Computed values

Bi2Eu3 (space group No. 167) by DFT-r2SCAN → largest spin moment on one atom 6.584 μB
Ni3CoCa2 (space group No. 12), +1.2% uniaxial strain along [010] by SevenNet-0 (machine-learned potential) → energy relative to the unstrained cell 0.615 meV/atom, uniaxial stress, positive in tension 1.046 GPa
IrCoV2Si2 (space group No. 115), +1% uniaxial strain along [110] by DFT-PBEsol → volume 14 Å³/atom
SnIn3Au3Co (space group No. 25), spins ferromagnetic by DFT-r2SCAN → net magnetic moment 0.2 μB/atom
Hf3Ge2SiN8 (space group No. 160) by SevenNet-0 (machine-learned potential) (remark: without LO-TO splitting) → highest zone-center phonon frequency 828 cm-1
SnCdBeO4 (space group No. 82) by SevenNet-0+D3(BJ) (machine-learned potential) → formation energy -1.8 eV/atom
GaIn3N3Sb (space group No. 156), +1% uniaxial strain along [0001] by N12 → density of states within about 0.2 eV of the Fermi level 0.205 states/eV per atom
ZrLa2O2 (space group No. 139) by DFT-HSE06 → density of states within about 0.2 eV of the Fermi level 0.843 states/eV per atom, shear modulus (Hill average) 23.05 GPa, Young's modulus (Hill average) 59.18 GPa, elastic constant C11 92.88 GPa, elastic constant C12 38.35 GPa, elastic constant C13 26.64 GPa